Simulation summary

Task: estimate the HSE06 on r²SCAN+rVV10 geometries result for antipolar orthorhombic (Pbca) Hf0.25Zr0.75O2 doped with 6.25 cat.% La, charge-compensated by oxygen vacancies on 1.56% of the O sites (stress-free, Zr23Hf7La2O63 SQS supercell, one configuration) (remark: not checked against measurements).
Answer: ΔE_HOMO relative to the polar Pca2_1 phase, aligned at the anions -0.05 eV and ΔE_CBM vs polar Pca21 phase (anion alignment) 0.07 eV

Task: estimate the HSE06 on r²SCAN+rVV10 geometries result for antipolar orthorhombic (Pbca) Hf0.5Zr0.5O2 doped with 6.25 cat.% Tb, charge-compensated by oxygen vacancies on 1.56% of the O sites (stress-free, Hf15Zr15Tb2O63 SQS supercell, one configuration) (remark: not checked against measurements; 4f levels left out).
Answer: ΔE_HOMO relative to the polar Pca2_1 phase, aligned at the anions -0.09 eV and ΔE_CBM vs polar Pca21 phase (anion alignment) 0.06 eV

Q: What does HSE06 on r²SCAN+rVV10 geometries give for monoclinic ZrO2, space group P21/c, with Mg on 3.12% and Nb on 6.25% of cation sites (stress-free, Zr29Nb2MgO64 SQS supercell, one configuration) (remark: not checked against measurements)?
A: The ΔE_HOMO relative to the polar Pca2_1 phase, aligned at the anions is -0.02 eV and the ΔE_CBM vs polar Pca21 phase (anion alignment) is -0.09 eV.

Task: estimate the HSE06 on r²SCAN+rVV10 geometries result for the tetragonal polymorph of ZrO2 (P42/nmc) with 3.12% of its cation sites taken by Si and 3.12% by Ti (stress-free, Zr30SiTiO64 SQS supercell, one configuration) (remark: not checked against measurements; the polar phase is strongly distorted).
Answer: ΔE_HOMO relative to the polar Pca2_1 phase, aligned at the anions -0.08 eV and ΔE_CBM vs polar Pca21 phase (anion alignment) 0.10 eV

Task: estimate the HSE06 on r²SCAN+rVV10 geometries result for tetragonal (P42/nmc) Hf0.75Zr0.25O2 with Ge on 3.12% of the cation sites (stress-free, one quasi-random Hf23Zr8GeO64 cell) (remark: not checked against measurements).
Answer: ΔE_HOMO relative to the polar Pca2_1 phase, aligned at the anions -0.13 eV and ΔE_CBM vs polar Pca21 phase (anion alignment) 0.32 eV

Task: estimate the HSE06 on r²SCAN+rVV10 geometries result for monoclinic (P21/c) ZrO2 with Sr on 3.12% of the cation sites, compensating vacancies on 1.56% of the O sites and uncompensated vacancies on 3.12% of the O sites (stress-free, one quasi-random Zr31SrO61 cell) (remark: not checked against measurements).
Answer: ΔE_HOMO relative to the polar Pca2_1 phase, aligned at the anions 0.63 eV and ΔE_CBM vs polar Pca21 phase (anion alignment) -0.08 eV

Task: estimate the HSE06 on r²SCAN+rVV10 geometries result for antipolar orthorhombic (Pbca) Hf0.5Zr0.5O2 with Tm on 6.25% of the cation sites and compensating vacancies on 1.56% of the O sites (stress-free, one quasi-random Hf15Zr15Tm2O63 cell) (remark: not checked against measurements; 4f levels left out).
Answer: ΔE_HOMO relative to the polar Pca2_1 phase, aligned at the anions -0.10 eV and ΔE_CBM vs polar Pca21 phase (anion alignment) 0.03 eV

Task: estimate the HSE06 on r²SCAN+rVV10 geometries result for monoclinic ZrO2, space group P21/c, with Sc on 6.25% and V on 6.25% of cation sites (stress-free, Zr28Sc2V2O64 SQS supercell, one configuration) (remark: not checked against measurements).
Answer: ΔE_HOMO relative to the polar Pca2_1 phase, aligned at the anions 0.05 eV and ΔE_CBM vs polar Pca21 phase (anion alignment) -0.01 eV

Q: What does HSE06 on r²SCAN+rVV10 geometries give for yttrium and molybdenum co-doped HfO2, antipolar orthorhombic phase (Pbca), at 6.25% and 3.12% of cation sites, respectively (stress-free, Hf29Y2MoO64 SQS supercell, one configuration) (remark: not checked against measurements)?
A: The ΔE_HOMO relative to the polar Pca2_1 phase, aligned at the anions is -0.13 eV and the ΔE_CBM vs polar Pca21 phase (anion alignment) is -0.04 eV.

Task: estimate the HSE06 on r²SCAN+rVV10 geometries result for antipolar orthorhombic (Pbca) Hf0.5Zr0.5O2 with Al on 6.25% of the cation sites, Ti on 3.12% of the cation sites and compensating vacancies on 1.56% of the O sites (stress-free, one quasi-random Zr15Hf14Al2TiO63 cell) (remark: not checked against measurements).
Answer: ΔE_HOMO relative to the polar Pca2_1 phase, aligned at the anions -0.02 eV and ΔE_CBM vs polar Pca21 phase (anion alignment) -0.35 eV

Q: What does HSE06 on r²SCAN+rVV10 geometries give for Hf0.5Zr0.5O2:Y,F (Pbcn, Y cation fraction 3.12%, F anion fraction 1.56%) (stress-free, Zr16Hf15YO63F SQS supercell, one configuration) (remark: not checked against measurements)?
A: The ΔE_HOMO relative to the polar Pca2_1 phase, aligned at the anions is -0.33 eV and the ΔE_CBM vs polar Pca21 phase (anion alignment) is 0.18 eV.

Task: estimate the HSE06 on r²SCAN+rVV10 geometries result for scandium and phosphorus co-doped Hf0.5Zr0.5O2, antipolar orthorhombic phase (Pbca), at 3.12% and 3.12% of cation sites, respectively (stress-free, Hf15Zr15ScPO64 SQS supercell, one configuration) (remark: not checked against measurements).
Answer: ΔE_HOMO relative to the polar Pca2_1 phase, aligned at the anions -0.02 eV and ΔE_CBM vs polar Pca21 phase (anion alignment) -0.08 eV